compound, system, theory, remark, result
oxidative addition of CH₃CH₂I to Ir(acac)(CO) to form Ir(C₂H₅)(acac)I(CO) in the gas phase, acac: acetylacetonate, ωB97X-D3(BJ), -, net charge on the Ir atom in reactant 1 by Hirshfeld partitioning 0.11 e; internuclear distance of the reacting C–I bond in the second reactant 2.13 angstrom; MBO(C–I) for the reacting bond in the second reactant 1.03; net atomic charge of the reacting C in reactant 2 by Hirshfeld partitioning -0.08 e
three-layer MoS₂/WS₂/WS₂ vdW heterostack with MoS₂ at the bottom and stacking order AbA-CaC-AbA, "stacking order: bottom → top, anions: uppercase, in-plane lattices: strained to match", rev-vdW-DF2, not checked against measurements, "lattice parameter 3.168 angstrom; interlayer binding energy per van der Waals gap 22.47 meV/Å²; electrostatic potential jump from the vacuum below to the vacuum above 37.5 mV; P_2D (out of plane, positive upward) 0.332 pC/m"
vacuum-separated ZrO₂ (100) slab containing 6 cation planes and constructed from the non-centrosymmetric orthorhombic structure (space group Pca2_1), "polar axis ∥ c, biaxial strain ε = +1.5%, uncapped", one-shot HSE06 on r2SCAN+rVV10 orbitals and geometries, not checked against measurements; it may have no barrier to the lower form; only metastable, "surface energy γ (mean of both faces, relative to the equally strained crystal) 1.4 J m-2; energy above the unstrained bulk P21/c phase 463.2 meV per cation"
bare bixbyite In2O3(111), "reaction In* + CH3COOH(g) → In(CH3COO)* + H* (on O) at a top In atom (originally bonded to 5 O), 1.78 nm² cell", rev-vdW-DF2//r2SCAN+rVV10, not checked against measurements; a state may be metastable, energy change on ligand uptake -1.79 eV
single Cl-for-O substitution in an amorphous oxide with cation composition In:Ga:Zn = 2:2:1, "mean over sites, EF = Ec, versus ½Cl₂ and ½O₂", HSE06 (relaxed in HSE06), "a learned potential made the glass; not checked against measurements; some of its traps are shallow in r2SCAN, and may ionise in a larger cell", formation energy at charge -1 3.17 eV
4H-SiC (112̄0) surface with the remaining sites H-covered, "reaction C3H8(g) → CH(CH3)2* + H* (dissociative adsorption; CH(CH3)2 goes to the Si atom and H to the C atom) at two bonded surface atoms (bare Si and bare C), A = 1.07 nm² per surface cell", rev-vdW-DF2//r2SCAN+rVV10, r2SCAN+rVV10 missed its lab check on barriers; a lower path may exist, Ea (relative to the adsorbed state) 1.36 eV; relative energy of the transition state (zero = separated reactants) 0.97 eV; reverse activation barrier Ea(rev) 3.21 eV; overall energy barrier (largest rise from any state to a later one) 1.36 eV
vacuum-separated HfO₂ (111) slab containing 5 cation planes and constructed from the non-centrosymmetric orthorhombic structure (space group Pca2_1), "polar along c, added OH⁻/H⁺ ion pairs at 2 per 45 Å² cell, anion on the positive face and cation on the negative", PBEsol on r2SCAN+rVV10 geometries, not checked against measurements, total energy of the corresponding bulk phase relative to the bulk m-phase (P21/c) 60.0 meV per cation
displacement of one H₂O from [Sn(H₂O)₅]²⁺(aq) by H₂PO₄⁻(aq) to form [Sn(H₂PO₄)(H₂O)₄]⁺(aq), "ligand, in any protonation state: phosphate", r2SCAN-D4/SMD//B3LYP-D4 with no outer waters, the same calculation in ωB97M-V/SMD missed its lab check; the method's mean absolute error on like measurements is 8.8 log units, log10 K_assoc at T = 25 °C 8.3
polar orthorhombic (Pca21) Hf₀.₅Zr₀.₅O₂ with Gd on 6.25% of the cation sites and compensating vacancies on 1.56% of the O sites, "epitaxially strained to the (111) plane of the polar phase at -1% biaxial strain, in its own lowest-energy orientation, single Hf₁₅Zr₁₅Gd₂O₆₃ SQS", PBEsol, not checked against measurements, smallest pseudocubic lattice constant 5.038 angstrom; middle pseudocubic lattice parameter 5.081 angstrom; largest pseudocubic lattice parameter 5.230 angstrom
H-covered Si(110), "reaction Ge2H6(g) + H* → GeH3* + GeH4(g) (exchange with a surface group; the molecule's Ge atom gives one of its own H atoms to the leaving group, and takes the surface's) at a surface Si atom, 1.25 nm² cell", transition-state theory on HSE06-D3(BJ)//r2SCAN+rVV10, not checked against measurements; a lower path may exist, "log₁₀ of the rate of crossing the barrier from the gas, per free site, in s⁻¹, at p = 1 Torr and T = 400 °C -6.0; log₁₀ of the rate of crossing the barrier from the gas, per free site, in s⁻¹, at p = 1 Torr and T = 600 °C -3.8; log₁₀ of the rate of crossing the barrier from the gas, per free site, in s⁻¹, at p = 1 Torr and T = 800 °C -2.4; log₁₀ of the rate of crossing the barrier from the gas, per free site, in s⁻¹, at p = 1 Torr and T = 1000 °C -1.3; log10 of the rate coefficient in s⁻¹ for crossing the barrier out of the adsorbed state at 400 °C 1.9; log10 of the rate coefficient in s⁻¹ for crossing the barrier out of the adsorbed state at 600 °C 4.5"
bare Ru(0001) surface, "band of the rock of CH3 bonded to N (the 2nd highest in wavenumber of 3 such; one mode per cell) at the reacting site before the step NMe2* + H* → HNMe2 (earlier: HNMe2 dissociates at a bond to H), in-plane cell area of 1.0 nm²", rev-vdW-DF2, not checked against measurements, IR intensity per cell from the dynamic dipole normal to the surface 0.0 km/mol
a-InGaZnO₄ at a low density of 4.75 g/cm³, "O atom (neighbours Zn at 1.87 Å (which has 3 O), Zn at 1.95 Å (4 O), Ga at 2.04 Å (3 O); 2.96 Å from the defect) at an O vacancy (charge 0; the missing O was bonded to 1 In and 2 Ga; nearest metals Ga at 1.5 Å, In at 1.9 Å, Ga at 2.7 Å, Zn at 3.2 Å and Zn at 3.3 Å)", HSE06 on r2SCAN geometries, such values missed their lab check; a learned potential made the glass, C_Q(¹⁷O) 3.34 MHz; asymmetry parameter of the nuclear quadrupole interaction 0.61
gas-phase reaction SiH2(NEt2)2 + H2O → SiH(NEt2)2(OH) + H2, -, transition-state theory on r2SCAN-D4//PBE0-D3(BJ), not checked against measurements; the barrier from the reactants' complex may be much higher, "lg(k′/s⁻¹) at 200 °C and 100 Pa coreactant partial pressure, pseudo-first-order -10.0; lg(k′/s⁻¹) at 300 °C and 100 Pa coreactant partial pressure, pseudo-first-order -8.0; lg(k′/s⁻¹) at 400 °C and 100 Pa coreactant partial pressure, pseudo-first-order -6.6"
carbon–mercury neutral-atom pair in isolation, "lowest electronic state found, head-on collision, vs. center-of-mass energy", scalar-relativistic CCSD(T), not checked against measurements, minimum interatomic separation R_min in a collision at 1 eV 1.709 angstrom; minimum interatomic separation R_min in a collision at 3 eV 1.569 angstrom; minimum interatomic separation R_min in a collision at 10 eV 1.357 angstrom; minimum interatomic separation R_min in a collision at 30 eV 1.130 angstrom; minimum interatomic separation R_min in a collision at 100 eV 0.877 angstrom; minimum interatomic separation R_min in a collision at 300 eV 0.667 angstrom
the gas-phase dissociation AcOMe → CH3C(O)OCH2 + H, parent molecule: methyl acetate, PBE0-D3(BJ)//ωB97X-D3(BJ), not checked against measurements; a structure keeps a stray imaginary mode, bond dissociation energy at 0 K 4.02 eV
reaction Ir(MeCp)(chd)* + O* → Ir(cyclo[CH2CHCHCHCHCH])(MeCp)* + OH* on Ir(211), "chd: 1,3-cyclohexadiene", RPBE//rev-vdW-DF2, this method puts whole depositions too far uphill; a pose with a barely broken bond is lower, energy of reaction with all species adsorbed separately -0.97 eV